{"compound": "gas-phase reaction NiCl2(NCMe) → NiCl2 + MeCN", "system": "NCMe: acetonitrile", "method": "a collision-limit estimate on ωB97M-V//PBE0-D3(BJ)", "remark": "not checked against measurements", "log10 of the upper-bound first-order rate constant (s⁻¹) in the high-pressure limit at 200 °C": 6.3, "log10 of the upper-bound first-order rate constant (s⁻¹) in the high-pressure limit at 300 °C": 8.0, "log10 of the upper-bound first-order rate constant (s⁻¹) in the high-pressure limit at 400 °C": 9.2}
{"compound": "gas-phase reaction LaCp2(OtBu) → LaCp2 + OtBu", "method": "a collision-limit estimate on PBE0-D3(BJ)", "remark": "not checked against measurements", "log10 of the upper-bound first-order rate constant (s⁻¹) in the high-pressure limit at 200 °C": -31.3, "log10 of the upper-bound first-order rate constant (s⁻¹) in the high-pressure limit at 300 °C": -22.4, "log10 of the upper-bound first-order rate constant (s⁻¹) in the high-pressure limit at 400 °C": -16.2}
{"compound": "the gas-phase reaction [Ga(SiH3)3]2 → 2 Ga(SiH3)3", "method": "a collision-limit estimate on ωB97M-V//PBE0-D3(BJ)", "remark": "not checked against measurements", "log10 of the upper-bound first-order rate constant (s⁻¹) in the high-pressure limit at 200 °C": 9.8, "log10 of the upper-bound first-order rate constant (s⁻¹) in the high-pressure limit at 300 °C": 11.4, "log10 of the upper-bound first-order rate constant (s⁻¹) in the high-pressure limit at 400 °C": 12.6}
{"compound": "gas-phase reaction Ir(Me-amd)3 → Ir(Me-amd)2 + Me-amd", "system": "Me-amd: N,N'-dimethylacetamidinato", "method": "a collision-limit estimate on ωB97M(2)//PBE0-D3(BJ)", "remark": "not checked against measurements", "log10 of the upper-bound first-order rate constant (s⁻¹) in the high-pressure limit at 400 °C": -1.9}
{"compound": "gas-phase reaction MgCp(OMe) → MgCp + OMe", "method": "a collision-limit estimate on PBE0-D3(BJ)", "remark": "not checked against measurements", "log10 of the upper-bound first-order rate constant (s⁻¹) in the high-pressure limit at 200 °C": -22.7, "log10 of the upper-bound first-order rate constant (s⁻¹) in the high-pressure limit at 300 °C": -15.6, "log10 of the upper-bound first-order rate constant (s⁻¹) in the high-pressure limit at 400 °C": -10.6}
{"compound": "gas-phase reaction GeCl3(Me-amd) → GeCl3 + Me-amd", "system": "Me-amd: N,N'-dimethylacetamidinato", "method": "a collision-limit estimate on CCSD(T)//PBE0-D3(BJ)", "remark": "not checked against measurements; the program warned about an electronic state", "log10 of the upper-bound first-order rate constant (s⁻¹) in the high-pressure limit at 200 °C": -16.6, "log10 of the upper-bound first-order rate constant (s⁻¹) in the high-pressure limit at 300 °C": -10.2, "log10 of the upper-bound first-order rate constant (s⁻¹) in the high-pressure limit at 400 °C": -5.7}
{"compound": "gas-phase reaction Ti(OMe)3(OEt) → Ti(OMe)3 + OEt", "method": "a collision-limit estimate on ωB97M(2)//PBE0-D3(BJ)", "remark": "not checked against measurements", "log10 of the upper-bound first-order rate constant (s⁻¹) in the high-pressure limit at 200 °C": -23.1, "log10 of the upper-bound first-order rate constant (s⁻¹) in the high-pressure limit at 300 °C": -15.4, "log10 of the upper-bound first-order rate constant (s⁻¹) in the high-pressure limit at 400 °C": -10.1}
{"compound": "gas-phase reaction Ru(CO)5 → Ru(CO)4 + CO", "method": "a collision-limit estimate on r²SCAN-D4//PBE0-D3(BJ)", "remark": "not checked against measurements", "log10 of the upper-bound first-order rate constant (s⁻¹) in the high-pressure limit at 200 °C": 2.5, "log10 of the upper-bound first-order rate constant (s⁻¹) in the high-pressure limit at 300 °C": 5.3, "log10 of the upper-bound first-order rate constant (s⁻¹) in the high-pressure limit at 400 °C": 7.2}